Simulation summary

TaV2Ru (F-43m) by PBEsol -> formation enthalpy -0.24 eV atom⁻¹
V$_{3}$MoN$_{4}$ (P-6m2) by PET-OMAD-S (machine-learned potential) -> formation enthalpy -1.23 eV atom⁻¹
TiAgAl$_{5}$ (P4/mmm) by optB86b-vdW -> formation enthalpy -0.13 eV atom⁻¹
MgSiP$_{2}$ (Cm) by LDA -> formation enthalpy -0.37 eV atom⁻¹
LaRh2Zn2B (P4/mmm) by MACE-MPA-0 (machine-learned potential) -> formation enthalpy -0.59 eV atom⁻¹
WAu (Cmme) by LDA -> formation enthalpy 0.22 eV atom⁻¹
AlB$_{4}$P$_{4}$Sb (I-4) by PET-OMat-S (machine-learned potential) -> formation enthalpy -0.18 eV atom⁻¹
Li$_{2}$CdSnS$_{3}$Se (Cm) by PET-OMat-S+D3(BJ) (machine-learned potential) -> formation enthalpy -0.92 eV atom⁻¹
Tl2BaCd2O4 (C2/m) by PBEsol -> formation enthalpy -1.15 eV atom⁻¹
LaTa$_{2}$Ru$_{3}$ (P4/mmm) by optB88-vdW (remark: doubtful: it includes the strain energy of another functional's geometry) -> formation enthalpy -0.33 eV atom⁻¹
Y$_{2}$ZrC$_{3}$ (I4/mmm) by PBEsol -> formation enthalpy -0.29 eV atom⁻¹
AlYSn2 (I4/mmm) by r²SCAN+D3(BJ)+SOC -> formation enthalpy -0.40 eV atom⁻¹